Relaxed structures from a DFT study of interstitial Na at the 30° Shockley partial in Ge (Fd-3m)

They can include metastable forms and reference structures, such as a clean host or a free molecule. Learned potentials proposed many of the starting structures, and made any amorphous part.

The defect in the dipole's cell (Ge576Na, charge +1), relaxed in r2SCAN:
577
Lattice="21.4749 -19.7064 0.976 20.3655 19.7064 -0.8394 0 0 16.0607" pbc="T T T"
Ge 12.519 9.405 -0.323
Ge 28.768 10.261 -0.281
Ge 17.226 6.142 -0.16
Ge 26.492 6.964 -0.193
Ge 26.471 9.414 -0.2
Ge 14.86 10.216 -0.203
Ge 14.893 12.682 -0.17
Ge 21.941 2.86 -0.054
Ge 17.279 3.684 -0.093
Ge 24.243 3.687 -0.082
Ge 24.187 6.14 -0.137
Ge 19.547 6.956 -0.133
Ge 19.528 9.414 -0.146
Ge 21.847 10.232 -0.145
Ge 21.856 12.69 -0.113
Ge 17.228 13.509 -0.117
Ge 24.17 13.513 -0.143
Ge 24.207 15.97 -0.076
Ge 17.301 15.971 -0.029
Ge 19.635 16.807 -0.015
Ge 19.745 -0.417 0.087
Ge 15.199 0.403 0.073
Ge 22.043 0.405 0.063
Ge 12.934 -0.429 0.153
Ge 12.969 -2.899 0.286
Ge 26.877 -2.864 0.277
Ge 29.325 -6.956 0.434
Ge 10.746 -6.299 0.458
Ge 31.66 -6.102 0.542
Ge 10.74 -3.893 0.458
Ge 31.667 -3.605 0.488
Ge 8.408 -7.016 0.584
Ge 6.142 -2.894 0.701
Ge 34.035 -2.835 0.911
Ge 6.203 -0.409 0.876
Ge 3.948 0.428 0.974
Ge 41.297 -0.426 1.109
Ge 39.014 0.42 1.169
Ge 4.233 2.886 1.202
Ge 34.26 -0.381 1.344
Ge 6.602 3.686 1.282
Ge 6.647 6.152 1.37
Ge 34.562 3.776 1.49
Ge 34.585 6.215 1.535
Ge 8.997 6.935 1.583
Ge 11.347 10.26 1.648
Ge 32.259 3.005 1.713
Ge 29.955 7.017 1.667
Ge 29.942 9.456 1.692
Ge 9.599 -0.653 1.793
Ge 11.435 2.807 1.755
Ge 13.756 3.664 1.835
Ge 13.715 6.128 1.753
Ge 27.666 6.157 1.801
Ge 16.044 6.949 1.834
Ge 16.036 9.411 1.817
Ge 25.313 10.228 1.818
Ge 25.314 12.678 1.845
Ge 18.458 2.861 1.939
Ge 25.416 2.867 1.924
Ge 20.77 3.68 1.942
Ge 27.708 3.702 1.855
Ge 20.713 6.135 1.884
Ge 23.025 6.955 1.871
Ge 23.003 9.409 1.859
Ge 18.363 10.231 1.86
Ge 18.382 12.692 1.893
Ge 20.707 13.515 1.906
Ge 30.092 -0.394 2.015
Ge 25.551 0.411 2.015
Ge 20.764 15.973 1.982
Ge 23.083 16.807 1.959
Ge 16.286 -0.42 2.134
Ge 23.251 -0.418 2.059
Ge 11.748 0.381 2.134
Ge 18.585 0.407 2.091
Ge 18.767 -16.814 2.189
Ge 21.09 -15.984 2.169
Ge 21.138 -13.526 2.246
Ge 21.063 -3.69 2.21
Ge 16.419 -2.875 2.225
Ge 23.374 -2.872 2.216
Ge 16.526 -12.682 2.303
Ge 23.465 -12.708 2.263
Ge 16.525 -10.233 2.33
Ge 23.479 -10.247 2.296
Ge 18.836 -9.417 2.291
Ge 25.808 -9.434 2.346
Ge 18.811 -6.963 2.279
Ge 25.795 -6.971 2.326
Ge 14.171 -6.162 2.345
Ge 21.123 -6.146 2.269
Ge 14.126 -3.709 2.291
Ge 28.082 -3.683 2.324
Ge 28.124 -6.149 2.41
Ge 9.581 -3.009 2.432
Ge 30.402 -2.82 2.412
Ge 32.238 0.648 2.353
Ge 30.492 -10.285 2.515
Ge 11.894 -9.453 2.453
Ge 11.88 -7.016 2.478
Ge 32.845 -6.959 2.583
Ge 7.253 -6.212 2.61
Ge 7.276 -3.775 2.655
Ge 35.194 -6.173 2.791
Ge 7.577 0.374 2.801
Ge 35.248 -3.705 2.884
Ge 37.615 -2.896 2.952
Ge 2.836 -0.427 2.975
Ge 0.554 0.418 3.034
Ge 37.899 -0.436 3.169
Ge 35.644 0.407 3.256
Ge 7.8 2.822 3.272
Ge 35.702 2.893 3.44
Ge 10.176 6.077 3.627
Ge 33.427 7.022 3.559
Ge 10.172 3.58 3.688
Ge 31.095 3.893 3.683
Ge 31.091 6.3 3.685
Ge 12.512 6.932 3.73
Ge 12.517 9.416 3.685
Ge 28.785 10.245 3.728
Ge 26.503 6.969 3.817
Ge 26.478 9.42 3.813
Ge 14.855 10.232 3.808
Ge 14.88 12.704 3.835
Ge 14.951 2.85 3.887
Ge 28.868 2.894 3.86
Ge 17.273 3.675 3.926
Ge 24.251 3.685 3.929
Ge 17.221 6.134 3.859
Ge 24.198 6.14 3.875
Ge 19.542 6.953 3.884
Ge 19.528 9.412 3.869
Ge 21.847 10.233 3.871
Ge 21.863 12.692 3.901
Ge 17.219 13.514 3.902
Ge 24.18 13.514 3.871
Ge 24.229 15.973 3.936
Ge 28.901 0.423 3.991
Ge 21.949 2.862 3.959
Ge 17.279 15.975 3.981
Ge 19.615 16.808 4.002
Ge 19.793 -0.414 4.088
Ge 26.638 -0.414 4.076
Ge 15.074 0.399 4.122
Ge 22.091 0.408 4.063
Ge 22.223 -16.816 4.168
Ge 17.639 -15.974 4.22
Ge 24.562 -15.987 4.194
Ge 17.591 -3.694 4.232
Ge 24.555 -3.697 4.247
Ge 19.892 -2.869 4.204
Ge 12.766 -0.456 4.232
Ge 17.673 -13.518 4.289
Ge 24.619 -13.526 4.274
Ge 19.988 -12.699 4.263
Ge 26.959 -12.717 4.342
Ge 19.993 -10.241 4.295
Ge 15.367 -9.417 4.347
Ge 22.313 -9.426 4.3
Ge 15.344 -6.968 4.34
Ge 22.29 -6.968 4.286
Ge 24.611 -6.155 4.316
Ge 17.649 -6.147 4.287
Ge 12.97 -2.902 4.308
Ge 26.869 -2.863 4.286
Ge 13.067 -10.255 4.427
Ge 26.984 -10.247 4.368
Ge 29.333 -6.953 4.444
Ge 29.324 -9.436 4.492
Ge 10.699 -6.169 4.483
Ge 31.672 -6.1 4.546
Ge 10.682 -3.707 4.49
Ge 31.685 -3.606 4.485
Ge 8.405 -7.016 4.598
Ge 6.186 -2.924 4.709
Ge 6.4 -0.458 4.824
Ge 34.075 -2.853 4.877
Ge 4.099 0.408 4.94
Ge 32.309 0.645 4.92
Ge 34.448 -0.416 5.228
Ge 41.24 -0.427 5.166
Ge 38.959 0.42 5.232
Ge 4.255 2.877 5.206
Ge 6.616 3.677 5.278
Ge 6.656 6.147 5.374
Ge 34.585 3.796 5.46
Ge 34.591 6.23 5.539
Ge 32.295 3 5.586
Ge 9.002 6.934 5.593
Ge 29.945 7.035 5.725
Ge 29.939 9.468 5.731
Ge 11.346 10.262 5.662
Ge 11.403 2.79 5.785
Ge 13.703 6.118 5.77
Ge 27.659 6.162 5.823
Ge 16.035 6.945 5.848
Ge 16.03 9.411 5.825
Ge 25.313 10.225 5.833
Ge 30.265 -0.365 5.916
Ge 25.409 2.87 5.947
Ge 13.738 3.648 5.854
Ge 27.699 3.708 5.861
Ge 20.717 6.136 5.897
Ge 23.028 6.954 5.882
Ge 23.003 9.407 5.873
Ge 18.36 10.227 5.873
Ge 18.384 12.689 5.903
Ge 25.309 12.674 5.866
Ge 20.709 13.514 5.917
Ge 18.464 2.861 5.952
Ge 20.774 3.68 5.955
Ge 20.764 15.973 5.988
Ge 23.089 16.808 5.964
Ge 16.325 -0.422 6.1
Ge 23.22 -0.418 6.107
Ge 18.614 0.408 6.074
Ge 25.508 0.414 6.077
Ge 18.76 -16.812 6.21
Ge 21.085 -15.981 6.192
Ge 21.058 -3.691 6.226
Ge 16.425 -2.876 6.232
Ge 23.367 -2.872 6.228
Ge 21.135 -13.522 6.264
Ge 16.534 -12.675 6.31
Ge 23.461 -12.702 6.282
Ge 16.527 -10.227 6.344
Ge 23.48 -10.24 6.312
Ge 18.838 -9.415 6.308
Ge 18.809 -6.962 6.298
Ge 25.802 -6.962 6.339
Ge 21.121 -6.146 6.286
Ge 14.133 -3.712 6.312
Ge 28.098 -3.666 6.328
Ge 11.574 0.355 6.257
Ge 11.896 -9.457 6.44
Ge 25.811 -9.428 6.363
Ge 11.886 -7.021 6.441
Ge 14.178 -6.164 6.353
Ge 28.135 -6.137 6.417
Ge 30.43 -2.798 6.402
Ge 30.493 -10.286 6.528
Ge 32.837 -6.957 6.597
Ge 7.247 -6.22 6.632
Ge 9.549 -2.998 6.582
Ge 7.254 -3.785 6.704
Ge 35.185 -6.177 6.813
Ge 35.254 -3.706 6.873
Ge 2.902 -0.424 6.934
Ge 7.391 0.412 6.926
Ge 37.606 -2.886 6.974
Ge 0.617 0.418 7.006
Ge 37.775 -0.417 7.226
Ge 9.528 -0.647 7.257
Ge 35.496 0.488 7.279
Ge 7.764 2.844 7.306
Ge 35.667 2.949 7.451
Ge 10.166 6.08 7.646
Ge 33.432 7.022 7.573
Ge 10.153 3.587 7.709
Ge 31.134 3.739 7.65
Ge 31.131 6.194 7.682
Ge 12.506 6.93 7.745
Ge 12.516 9.412 7.696
Ge 28.769 10.26 7.746
Ge 26.492 6.965 7.836
Ge 26.472 9.415 7.83
Ge 14.855 10.227 7.82
Ge 14.885 12.697 7.845
Ge 29.062 0.447 7.932
Ge 14.965 2.851 7.898
Ge 28.861 2.898 7.867
Ge 17.28 3.684 7.938
Ge 24.243 3.687 7.947
Ge 17.226 6.142 7.871
Ge 24.188 6.141 7.893
Ge 19.548 6.956 7.898
Ge 19.528 9.414 7.884
Ge 21.847 10.233 7.886
Ge 21.855 12.691 7.918
Ge 17.224 13.512 7.91
Ge 24.169 13.513 7.888
Ge 21.941 2.86 7.977
Ge 17.285 15.973 7.992
Ge 24.206 15.97 7.956
Ge 19.624 16.808 8.012
Ge 19.744 -0.417 8.117
Ge 26.754 -0.408 8.056
Ge 15.2 0.403 8.104
Ge 22.042 0.405 8.093
Ge 22.236 -16.816 8.177
Ge 17.628 -15.969 8.238
Ge 24.574 -15.99 8.199
Ge 17.584 -3.692 8.25
Ge 19.886 -2.871 8.222
Ge 12.935 -0.43 8.183
Ge 17.666 -13.511 8.306
Ge 24.625 -13.528 8.282
Ge 19.985 -12.697 8.28
Ge 19.994 -10.24 8.31
Ge 22.314 -9.424 8.316
Ge 22.294 -6.965 8.3
Ge 24.617 -6.152 8.328
Ge 17.639 -6.147 8.305
Ge 24.55 -3.692 8.255
Ge 12.969 -2.9 8.316
Ge 26.867 -2.862 8.281
Ge 26.966 -12.726 8.352
Ge 26.985 -10.253 8.381
Ge 13.051 -10.237 8.444
Ge 15.362 -9.422 8.363
Ge 15.333 -6.973 8.358
Ge 29.324 -9.439 8.506
Ge 29.327 -6.953 8.456
Ge 10.747 -6.299 8.489
Ge 10.74 -3.893 8.489
Ge 31.668 -3.599 8.496
Ge 8.409 -7.017 8.613
Ge 31.665 -6.1 8.564
Ge 6.142 -2.895 8.732
Ge 34.084 -2.817 8.857
Ge 6.203 -0.41 8.908
Ge 3.947 0.428 9.007
Ge 41.298 -0.426 9.14
Ge 39.017 0.422 9.2
Ge 4.232 2.885 9.233
Ge 34.298 -0.283 9.278
Ge 6.601 3.684 9.313
Ge 6.646 6.151 9.4
Ge 34.585 3.792 9.517
Ge 34.593 6.229 9.563
Ge 8.996 6.933 9.613
Ge 32.247 3.138 9.719
Ge 29.953 7.023 9.696
Ge 29.942 9.46 9.723
Ge 11.348 10.252 9.674
Ge 9.599 -0.653 9.824
Ge 11.435 2.808 9.785
Ge 13.714 6.131 9.78
Ge 27.664 6.162 9.832
Ge 16.032 9.417 9.842
Ge 25.314 10.228 9.848
Ge 13.755 3.666 9.864
Ge 27.707 3.707 9.884
Ge 20.714 6.136 9.915
Ge 16.042 6.954 9.862
Ge 23.026 6.955 9.902
Ge 23.003 9.409 9.89
Ge 18.36 10.233 9.888
Ge 18.378 12.695 9.921
Ge 25.314 12.678 9.875
Ge 20.704 13.516 9.935
Ge 30.08 -0.392 10.034
Ge 25.547 0.413 10.046
Ge 18.459 2.861 9.97
Ge 25.416 2.868 9.955
Ge 20.77 3.68 9.973
Ge 20.756 15.974 10.011
Ge 23.077 16.806 9.988
Ge 23.249 -0.417 10.09
Ge 18.586 0.407 10.122
Ge 18.765 -16.812 10.219
Ge 21.089 -15.985 10.2
Ge 21.064 -3.69 10.24
Ge 23.375 -2.871 10.245
Ge 16.286 -0.42 10.165
Ge 11.749 0.381 10.164
Ge 21.137 -13.526 10.276
Ge 16.534 -12.674 10.332
Ge 23.463 -12.711 10.294
Ge 23.475 -10.25 10.326
Ge 18.839 -9.414 10.321
Ge 18.812 -6.961 10.31
Ge 21.125 -6.145 10.299
Ge 14.128 -3.708 10.322
Ge 28.007 -3.708 10.348
Ge 16.42 -2.875 10.255
Ge 32.209 0.799 10.286
Ge 16.528 -10.226 10.36
Ge 25.804 -9.442 10.376
Ge 25.786 -6.979 10.356
Ge 14.172 -6.162 10.375
Ge 28.117 -6.171 10.437
Ge 30.319 -2.888 10.424
Ge 30.49 -10.288 10.544
Ge 11.895 -9.454 10.484
Ge 11.881 -7.016 10.509
Ge 9.581 -3.009 10.463
Ge 32.846 -6.97 10.602
Ge 7.254 -6.215 10.641
Ge 7.276 -3.777 10.685
Ge 35.19 -6.173 10.815
Ge 7.578 0.374 10.832
Ge 35.247 -3.703 10.912
Ge 37.615 -2.894 10.985
Ge 2.831 -0.427 11.008
Na 32.737 -1.693 11.092
Ge 0.548 0.416 11.068
Ge 37.891 -0.435 11.196
Ge 35.629 0.397 11.291
Ge 7.8 2.821 11.303
Ge 35.693 2.887 11.479
Ge 33.431 7.022 11.593
Ge 10.172 3.579 11.718
Ge 31.083 3.92 11.732
Ge 10.176 6.075 11.658
Ge 31.087 6.323 11.724
Ge 12.517 9.414 11.716
Ge 12.512 6.93 11.76
Ge 26.478 9.421 11.845
Ge 14.853 10.234 11.836
Ge 28.787 10.242 11.762
Ge 14.95 2.851 11.916
Ge 28.865 2.898 11.889
Ge 17.219 6.136 11.887
Ge 24.199 6.14 11.906
Ge 19.542 6.953 11.913
Ge 26.504 6.971 11.85
Ge 19.527 9.413 11.898
Ge 21.846 10.233 11.9
Ge 14.879 12.707 11.864
Ge 21.861 12.692 11.93
Ge 17.218 13.513 11.934
Ge 24.179 13.514 11.9
Ge 28.906 0.424 12.023
Ge 21.95 2.862 11.99
Ge 17.272 3.676 11.955
Ge 24.252 3.685 11.961
Ge 17.275 15.974 12.016
Ge 24.227 15.973 11.965
Ge 19.61 16.807 12.034
Ge 19.793 -0.414 12.119
Ge 26.638 -0.41 12.106
Ge 22.091 0.408 12.096
Ge 22.218 -16.819 12.2
Ge 24.558 -15.991 12.225
Ge 19.894 -2.869 12.236
Ge 15.074 0.4 12.153
Ge 17.634 -15.979 12.252
Ge 17.67 -13.52 12.32
Ge 24.614 -13.531 12.305
Ge 19.986 -12.702 12.294
Ge 19.991 -10.243 12.326
Ge 22.311 -9.428 12.331
Ge 22.288 -6.969 12.317
Ge 24.61 -6.157 12.348
Ge 17.651 -6.147 12.318
Ge 17.592 -3.694 12.263
Ge 24.546 -3.698 12.281
Ge 12.97 -2.902 12.338
Ge 26.857 -2.859 12.333
Ge 12.766 -0.456 12.262
Ge 26.954 -12.726 12.373
Ge 26.974 -10.259 12.399
Ge 15.368 -9.415 12.378
Ge 15.345 -6.967 12.371
Ge 13.069 -10.254 12.459
Ge 29.313 -9.459 12.524
Ge 29.308 -6.982 12.481
Ge 10.699 -6.17 12.513
Ge 10.682 -3.708 12.521
Ge 8.406 -7.017 12.63
Ge 31.662 -6.201 12.594
Ge 31.637 -3.742 12.605
Ge 6.185 -2.925 12.738
Ge 6.4 -0.459 12.854
Ge 32.32 0.68 12.936
Ge 34.126 -2.967 13.03
Ge 4.098 0.406 12.97
Ge 41.225 -0.427 13.199
Ge 4.254 2.875 13.236
Ge 34.451 -0.449 13.296
Ge 38.939 0.416 13.27
Ge 6.615 3.674 13.308
Ge 6.654 6.144 13.405
Ge 34.593 3.793 13.505
Ge 32.297 3.023 13.627
Ge 34.594 6.229 13.575
Ge 9.001 6.928 13.625
Ge 11.349 10.242 13.702
Ge 11.403 2.79 13.815
Ge 13.703 6.119 13.801
Ge 29.947 7.033 13.772
Ge 29.94 9.467 13.769
Ge 30.277 -0.359 13.945
Ge 13.738 3.648 13.885
Ge 27.702 3.708 13.897
Ge 20.716 6.136 13.926
Ge 27.66 6.163 13.855
Ge 16.034 6.945 13.877
Ge 23.028 6.954 13.912
Ge 16.03 9.411 13.855
Ge 23.002 9.408 13.903
Ge 18.36 10.227 13.903
Ge 25.312 10.225 13.864
Ge 18.384 12.688 13.934
Ge 25.308 12.674 13.896
Ge 20.709 13.514 13.946
Ge 18.463 2.862 13.981
Ge 25.411 2.869 13.979
Ge 20.774 3.681 13.985
Ge 20.765 15.973 14.018
Ge 23.089 16.807 13.993
Ge 16.324 -0.421 14.13
Ge 23.223 -0.418 14.138
Ge 18.614 0.408 14.104
Ge 25.513 0.414 14.112
Ge 18.753 -16.816 14.244
Ge 21.079 -15.984 14.223
Ge 21.132 -13.525 14.296
Ge 16.535 -12.676 14.342
Ge 23.458 -12.704 14.313
Ge 23.477 -10.242 14.344
Ge 18.838 -9.415 14.339
Ge 18.809 -6.962 14.329
Ge 21.121 -6.147 14.318
Ge 14.134 -3.712 14.343
Ge 21.059 -3.691 14.259
Ge 16.425 -2.876 14.262
Ge 23.368 -2.872 14.267
Ge 11.574 0.355 14.287
Ge 16.527 -10.228 14.375
Ge 25.809 -9.43 14.395
Ge 25.799 -6.964 14.372
Ge 14.178 -6.164 14.384
Ge 28.086 -3.667 14.373
Ge 11.896 -9.457 14.472
Ge 11.886 -7.022 14.472
Ge 28.132 -6.14 14.456
Ge 30.416 -2.799 14.47
Ge 30.491 -10.294 14.563
Ge 9.548 -2.998 14.612
Ge 32.844 -6.985 14.655
Ge 7.247 -6.221 14.662
Ge 7.254 -3.785 14.733
Ge 35.194 -6.2 14.86
Ge 35.284 -3.739 15.035
Ge 37.62 -2.888 15.021
Ge 2.899 -0.425 14.963
Ge 0.613 0.417 15.035
Ge 7.391 0.412 14.956
Ge 9.528 -0.647 15.287
Ge 37.745 -0.416 15.267
Ge 7.764 2.844 15.336
Ge 35.443 0.454 15.389
Ge 35.656 2.922 15.5
Ge 33.432 7.02 15.608
Ge 10.153 3.585 15.741
Ge 31.151 3.708 15.721
Ge 10.167 6.078 15.679
Ge 31.139 6.172 15.724
Ge 12.507 6.925 15.78
Ge 14.965 2.851 15.928
Ge 28.866 2.892 15.898
Ge 29.073 0.444 15.975
Ge 26.764 -0.412 16.088
Ge 22.235 -16.817 16.207
Ge 24.573 -15.99 16.229
Ge 17.617 -15.98 16.273
Ge 17.661 -13.521 16.339
Ge 24.624 -13.529 16.313
Ge 19.98 -12.702 16.312
Ge 19.992 -10.243 16.342
Ge 22.312 -9.425 16.348
Ge 22.294 -6.966 16.332
Ge 17.639 -6.147 16.335
Ge 17.583 -3.692 16.281
Ge 24.558 -3.691 16.293
Ge 19.885 -2.871 16.254
Ge 26.965 -12.726 16.383
Ge 26.984 -10.255 16.412
Ge 15.361 -9.424 16.394
Ge 15.333 -6.974 16.389
Ge 24.616 -6.151 16.362
Ge 13.05 -10.24 16.476
Ge 29.322 -9.441 16.538
